Computed values

We ran r²SCAN+rVV10 on a free-standing (110) slab of tetragonal (P42/nmc) Hf0.5Zr0.5O2 with 6 cation layers (indexed on a 3.6 × 3.6 × 5.2 Å cell, Hf and Zr in alternate planes, at +1.5% biaxial strain, bare, held to its symmetry) (remark: not checked against measurements; keeps its phase only while its symmetry is held) and found that its ⟨q_Bader⟩ of cations in cation layer 1 (surface layer = 1, average of both faces) is 2.61 e, its ⟨q_Bader⟩ of cations in cation layer 2 (surface layer = 1, average of both faces) is 2.67 e and its ⟨q_Bader⟩ of cations in cation layer 3 (surface layer = 1, average of both faces) is 2.67 e.
When a polar o-phase (Pca21) ZrO2 (011) film with 12 layers of metal ions and vacuum on both sides (polar axis ∥ c, adsorbate-free, P+ and P− faces refer to the as-cut slab) is calculated with r²SCAN+rVV10 (remark: not checked against measurements; the film left that phase as it relaxed, and what it became depends on the search), the average Bader charge on the cations of cation plane 1, counting from the surface with positive polarization charge is 2.62 e, the average Bader charge on the cations of cation plane 2, counting from the surface with positive polarization charge is 2.64 e, the average Bader charge on the cations of cation plane 3, counting from the surface with positive polarization charge is 2.66 e, the average Bader charge on the cations of cation plane 4, counting from the surface with positive polarization charge is 2.67 e, the average Bader charge on the cations of cation plane 5, counting from the surface with positive polarization charge is 2.67 e and the average Bader charge on the cations of cation plane 6, counting from the surface with positive polarization charge is 2.67 e.
When a free-standing (101) slab of tetragonal (P42/nmc) HfO2 with 5 cation layers (indices based on a 3.6 × 3.6 × 5.2 Å unit cell, 2×1 in-plane supercell, no adsorbates) is calculated with r²SCAN+rVV10 (remark: not checked against measurements), the ⟨q_Bader⟩ of cations in cation layer 1 (surface layer = 1, average of both faces) is 2.67 e, the ⟨q_Bader⟩ of cations in cation layer 2 (surface layer = 1, average of both faces) is 2.68 e and the ⟨q_Bader⟩ of cations in cation layer 3 (surface layer = 1, average of both faces) is 2.68 e.